Calculated properties

MACE-MPA-0 (machine-learned potential) gives TaNbC2 [P-6m2] a bulk modulus of 285 GPa.

MACE-MPA-0 (machine-learned potential) predicts that K2TaSbO6 [P4/mmm] has a bulk modulus of 157 GPa.